Ruddlesden-Popper Sr2MoO4 by r²SCAN -> volume 14.2 Å³/atom
Sr2FeAl3O8 (P21, monoclinic) by r2SCAN+U, with HSE06's ε∞ -> highest vibration at Γ, with the longitudinal shift 904 cm⁻¹